compound	space group	method	electrons per atom (filled shells, Al 3p)	band centre from the Fermi level (filled shells, Al 3p) [eV]
YCuZnAl	#216	r²SCAN	2.8	-3.05